DFT results

[r2SCAN+rVV10] adsorbate-free Ir (111) facet, surface Ir atom (bonded to 9 Ir, and to P of the adsorbate; 0.1 Å above the adsorbate-free surface's top heavy atom; one of 3 alike) beside reacted PCl3 (split into ClP (on Ir) and 2 × Cl (on Ir)), adsorbed at an areal density of 0.98/nm² (remark: other products may be lower): shortest bond length Ir-Ir = 2.62 Å, longest bond length Ir-Ir = 2.85 Å, bond length Ir-P (to the adsorbate) = 2.24 Å